First-principles data

(01-12) surface of α-AlF3 at its pentacoordinate site, reaction Al* + 3 F* + 3 Hdmae(g) → Al vacancy + Al(dmae)3(g) + 3 HF(g) (dmae = 2-dimethylaminoethoxide) at a top Al atom (originally bonded to 5 F), 1.92 nm² surface cell by rev-vdW-DF2//r2SCAN+rVV10 (remark: r2SCAN+rVV10 missed its lab check on which materials etch) -> energy change of the overall reaction per etched atom 4.67 eV
bulk CdF2 (Fm-3m), etch reaction CdF2(s) + C2H6(g) → CdF(C2H5)(g) + HF(g) by r2SCAN+rVV10 -> energy change of the overall reaction per etched atom 3.85 eV
bulk solid phase of CuCl (F-43m), etch reaction CuCl(s) + 2 pyridine(g) → CuCl(py)2(g) (py = pyridine) by HSE06-D3(BJ)//r2SCAN+rVV10 (remark: only r2SCAN+rVV10 has a lab check's verdict) -> energy change of the overall reaction per etched atom 0.30 eV
SnF4(001), reaction Sn* + 4 F* + 2 CH3COOH(g) → Sn vacancy + SnF2(CH3COO)2(g) + 2 HF(g) at a top Sn atom (originally bonded to 6 F), 1.65 nm² cell by RPBE//r2SCAN+rVV10 (remark: r2SCAN+rVV10 missed its lab check on which materials etch) -> energy change of the overall reaction per etched atom 1.21 eV